With DFT (LDA), we obtain for the (10-11) surface of Y2Ni2Se [R-3m] (13.4 Å film) a vacuum work function of 2.50 eV. With HSEsol, we obtain for the (100) facet of La3Al2Sn2 [Immm] (6.6 Å thick film) a vacuum work function of 3.56 eV. Calculations on the (110) facet of MgAgSn [F-43m] (18.2 Å thick film) with MS-B86bl yield a vacuum work function of 4.15 eV. Calculations on the (001) facet of Ti3Cu2O [P4_132] (5.0 Å thick film) with r2SCAN+rVV10 yield a vacuum work function of 3.93 eV.